With hybrid DFT (HSE06), we obtain for the (100) surface of Cs2NiCl5 (space group I4mm) (7.2 Å film) an electron affinity of 5.4 eV.

With DFT-PBEsol, we obtain for the hexagonal ytterbium copper antimonide YbCuSb(11-20) surface (space group P6_3mc, No. 186) (film 8.9 angstroms in thickness) (remark: 4f levels left out) an electron affinity of 3.4 eV.

Calculations on the (010) surface of BaHOCl (space group Pnma) (11.9 Å film) with DFT-PBEsol yield an electron affinity of 1.1 eV.

Calculations on a (010) slab of Mg2BN2Br (thickness t ≈ 10 Å) with HISS yield an electron affinity of 2.4 eV.

With DFT-PBEsol, we obtain for the tetragonal Rb2MgCl2Br2(100) surface (space group I4/mmm, No. 139) (film 10.0 angstroms in thickness) an electron affinity of 1.9 eV.

With hybrid DFT (HSE06), we obtain for the (110) surface of tetragonal ZnGeN2 (zinc germanium nitride) (space group I-42d, No. 122) (film 4.8 angstroms in thickness) an electron affinity of 3.8 eV.

With DFT (LDA), we obtain for a 2D sheet of trigonal Zr3S5Te (space group P31m, No. 157) (N = 2 layers) an electron affinity of 5.4 eV.

Calculations on the (100) surface of CdHgOSe (space group Pca21) (10.0 Å film) with DFT (r2SCAN) yield an electron affinity of 5.0 eV.

Calculations on a (11-20) slab of mercury bismuth arsenide HgBiAs (~8 Å thick, outermost Hg replaced by Zn) with DFT-PBEsol yield an electron affinity of 3.9 eV.

With HSE06@PBE, we obtain for a 2D sheet of rhombohedral Ga2SeS (space group R3m, No. 160) (N = 3 layers) (remark: doubtful) an electron affinity of 3.3 eV.

With HSEsol, we obtain for the orthorhombic CuSbTe(110) surface (space group Pnma, No. 62) (film 8.2 angstroms in thickness) an electron affinity of 4.3 eV.

Calculations on the monoclinic niobium copper telluride NbCuTe2(010) surface (space group P2_1/m, No. 11) (film 5.7 angstroms in thickness) with r2SCAN+SOC yield an electron affinity of 4.3 eV.